First-principles data

monoclinic Bi2Si2O7 (010) (C2/m) | r2SCAN | specific surface energy 0.47 J/m2
tetragonal HgIn2SnS6 (112) (I41/amd) | r2SCAN | specific surface energy 0.34 J/m2
hexagonal Zn3BN3 (21-30) (P63/m) | r2SCAN | specific surface energy 1.07 J/m2
Ni7Pt4Zn2In3N2 (P4/mmm), (100) surface, no spin | r2SCAN | specific surface energy 1.46 J/m2
hexagonal YZrRe3Os (11-22) (P63mc) | r2SCAN | specific surface energy 2.69 J/m2
orthorhombic Zr4NbSi4 (101) (Pnma) | r2SCAN | specific surface energy 2.02 J/m2
orthorhombic silver indium disulfide (210) (Pna21) | r²SCAN+rVV10 (remark: perhaps lowered by a distortion) | specific surface energy 0.61 J/m2
tetragonal SrCu9Al4 (211) (I4/mcm) | r2SCAN | specific surface energy 1.51 J/m2
tetragonal Co5Ni2Pt5 (001) (P4/mmm) | r2SCAN | specific surface energy 2.25 J/m2
tetragonal RhIr3Si2 (100) (P-4m2) | r2SCAN | specific surface energy 2.16 J/m2
AcRu2Ge2 (Fddd), (100) surface | r2SCAN | specific surface energy 1.40 J/m2
monoclinic TaBr3Cl (001) (C2/m) | r2SCAN | specific surface energy 0.03 J/m2